Computed values

We ran PBEsol on tetragonal InTlSeBr6 (#82) and found that its computed smallest valence-to-conduction band gap at the same k-point is 1.552 eV.
When tetragonal In2ScYN4 (#99) is calculated with HISS, the computed smallest valence-to-conduction band gap at the same k-point is 2.310 eV, the m_h* (harmonic average over directions) is 0.633 m_e, the shear modulus (VRH average) is 128.2 GPa, the Young's modulus (Voigt–Reuss–Hill average) is 316.8 GPa, the C11 is 370.8 GPa and the C12 is 71.73 GPa.
When orthorhombic HfSi2GeO8 (#35) is calculated with SCAN, the computed smallest valence-to-conduction band gap at the same k-point is 3.338 eV.
We ran HSE06 on monoclinic ZrMg2O4 (#12) and found that its computed smallest valence-to-conduction band gap at the same k-point is 5.609 eV.